4H-silicon carbide in P6_3mc, complex of carbon-site boron and silicon-site phosphorus, 4H polytype, charge 0, on the C site with 4 Si at 1.89 Å and the Si site with 4 C at 1.88 to 1.89 Å, atom: P with 3 C at 1.84 Å and 1 B at 1.85 Å, part of the defect by PBEsol ΔSCF on r2SCAN geometries (remark: such values missed their lab check, which had only other elements) -> P 2p core-level shift with respect to P_Si in the +1 charge state -1.19 eV
ZB indium phosphide, phosphorus-site germanium, charge -1, atom: P with 4 In at 2.54 to 2.58 Å, 4.2 Å from the defect by PBEsol ΔSCF on r2SCAN geometries (remark: such values missed their lab check, which had only other elements; one k-point can split like atoms by about 0.3 eV) -> binding-energy shift of the P 2p photoemission peak from its position in the defect-free material -0.27 eV
zinc-blende GaP in F-43m, interstitial P, charge -1, atom: P with 1 P at 2.12 Å and 2 Ga at 2.25 to 2.29 Å, part of the defect by PBEsol ΔSCF on r2SCAN geometries (remark: such values missed their lab check, which had only other elements) -> binding-energy shift of the P 2p photoemission peak from its position in the defect-free material -1.22 eV
α-quartz silica in P3_221, complex of silicon-site phosphorus and a silicon vacancy, charge -3, atom: P with 4 O at 1.46 to 1.60 Å, part of the defect by PBEsol ΔSCF on r2SCAN geometries (remark: such values missed their lab check, which had only other elements; an unsure alignment) -> P 2p core-level shift with respect to P_Si in the +1 charge state -4.38 eV
β-silicon nitride, complex of silicon-site phosphorus and a hydrogen interstitial, charge 0, atom: P with 3 N at 1.73 to 1.79 Å, part of the defect by HSE06 ΔSCF on r2SCAN geometries (remark: such values missed their lab check, which had only other elements) -> P 2p core-level shift with respect to P_Si in the +1 charge state -2.74 eV
diamond-cubic germanium, complex of substitutional boron and substitutional phosphorus, at the measured lattice, charge 0, atom: P with 1 B at 2.06 Å and 3 Ge at 2.45 Å, part of the defect by HSE06 ΔSCF on r2SCAN geometries (remark: such values missed their lab check, which had only other elements; one k-point can split like atoms by about 0.3 eV) -> P 2p core-level shift with respect to P_Ge in the +1 charge state -0.14 eV
hexagonal gallium nitride, complex of nitrogen-site phosphorus and a nitrogen vacancy, charge +3, atom: P with 4 Ga at 2.17 to 2.25 Å, part of the defect by PBEsol ΔSCF on r2SCAN geometries (remark: such values missed their lab check, which had only other elements) -> P 2p core-level shift with respect to P_Ga in the +2 charge state -4.29 eV